{"compound": "W", "space_group": "Im-3m", "system": "randomly placed Zn atoms on W sites, 12.0 per 100 lattice sites", "method": "GGA-PBEsol", "typical nearest-neighbour Zn–Zn separation [Å]": 2.93, "typical dNN(Zn→W) [Å]": 2.71, "typical nearest-neighbour W–W separation [Å]": 2.67}